DFT results

[DFT-HSE06] rhombohedral aluminum arsenite (R-3, rhombohedral): theoretical energy gap = 5.1 eV
[DFT-HSE06] triclinic Cu2ZnSiTeSe3 (P1, triclinic): theoretical energy gap = 1.8 eV
[evGW0] tetragonal Ag2MgSiS4 (I-42m, tetragonal): theoretical energy gap = 3.2 eV
[r2SCAN+U] monoclinic lithium vanadyl arsenate (P21/m, monoclinic): theoretical energy gap = 1.8 eV